DFT results

Task: estimate the optB86b-vdW on r2SCAN geometries result for Li diffusing by the vacancy mechanism in Ag (space group Fm-3m, No. 225) (on Ag's site, paired with a vacancy of Ag) (remark: not checked against measurements).
Answer: migration barrier (in all three dimensions) 0.61 eV, top of the highest hop in which the guest moves (above the lowest guest-vacancy pair) 0.31 eV and solute-vacancy binding energy (positive if they attract) 0.00 eV

Q: What does LAK ΔSCF on r2SCAN geometries give for an O atom (neighbours Zn at 1.92 Å (which has 4 O), Zn at 1.92 Å (4 O), Zn at 1.96 Å (4 O), In at 2.15 Å (6 O); 2.64 Å from the defect) at an O vacancy (charge +2; the missing O was bonded to 1 Ga and 2 Zn; nearest metals Zn at 2.3 Å, Zn at 2.4 Å, Ga at 2.5 Å, Zn at 2.9 Å and Ga at 3.0 Å) in amorphous In-Ga-Zn oxide (In:Ga:Zn = 1:3:6) (remark: not checked against measurements; a learned potential made the glass; without the cell's charged background, about 0.2 eV higher per unit of positive charge)?
A: The core-level O 1s binding-energy shift (relative to its element's mean in the defect-free film) is 0.16 eV.

Q: What does LAK on r2SCAN geometries give for a Ga atom (bonded to 4 O; 2.84 Å from the defect) at interstitial H (charge +1; as a hydroxyl; nearest metals Ga at 2.3 Å, In at 2.5 Å, Ga at 2.8 Å, In at 2.9 Å and Zn at 3.0 Å) in amorphous 5:1:3 indium-gallium-zinc oxide (remark: such values missed their lab check; a learned potential made the glass; includes a lasting rearrangement of the glass)?
A: The quadrupole coupling C_Q of ⁷¹Ga is 17.3 MHz.

Q: What does r2SCAN on r2SCAN+rVV10 geometries give for intact adsorbed PCl3 on Ru(0001)-p(2×2)-O (θ = 1/4, hcp sites) (coverage 0.99 per nm²) (remark: at best metastable, as a reacted form is lower)?
A: The work function with the adsorbate is 5.13 eV.

Task: estimate the hybrid DFT (HSE06) result for interstitial oxygen near the interface between amorphous HfO2 and the underlying amorphous In2O3 (1.1 Å into the amorphous In2O3 from interface 2, bonded to 2 In + 1 O at charge +2, bonded to 1 Hf + 3 In at charge -2, Fermi level at the VBM of amorphous In2O3, against O2 molecules) (remark: one site in one model; its depth differs with its charge; not checked against measurements).
Answer: formation energy (charge +1) 0.01 eV

Q: What does r2SCAN+rVV10 give for an O vacancy with 2 H atoms added near the interface between amorphous HfO2 and monolayer WS2 (1.1 Å into the amorphous HfO2 from interface 1) (remark: one site in one model; the defect moves or rebonds away from this site; a lower structure may be missing; the passivant doesn't stay bonded at the defect; not checked against measurements)?
A: The binding energy (positive if bound) relative to 2 separate atoms of interstitial H 5.6 Å into the amorphous HfO2 (Fermi level at the VBM of monolayer WS2) is -1.05 eV and the binding energy (positive if bound) relative to 2 separate atoms of interstitial H 5.6 Å into the amorphous HfO2 (Fermi level at mid-gap of monolayer WS2) is -1.05 eV.

Q: What does HSE06 ΔSCF on r2SCAN geometries give for a Ga atom (with a share of the trapped electrons; neighbours O at 1.87, 1.89 and 1.92 Å; nearest metal Zn at 2.31 Å; 4.15 Å from the defect) at interstitial H (charge -1; as a hydroxyl; nearest metals Zn at 2.2 Å, Zn at 2.5 Å, Ga at 2.5 Å, Ga at 2.7 Å and Ga at 2.7 Å) in amorphous oxide of Ga and Zn in the atomic ratio 2:1 (remark: not checked against measurements; a learned potential made the glass; the structure isn't a minimum in HSE06; metals trap two of the electrons; includes a lasting rearrangement of the glass; without the cell's charged background, about 0.2 eV higher per unit of positive charge)?
A: The core-level Ga 2p binding-energy shift (relative to its element's mean in the defect-free film) is -1.13 eV.

Q: What does RPBE//r2SCAN+rVV10 give for the GaN(0001) slab with F at three per four uppermost Ga atoms, after 3.8 N per nm² were each swapped for 3 F (1.05 nm² cell) (remark: a rebuilt layer, which a real surface needn't reach; the polar slab has an unscreened field)?
A: The shift of the vacuum level from the unmodified surface (against the potential deep in the slab) is -0.02 eV.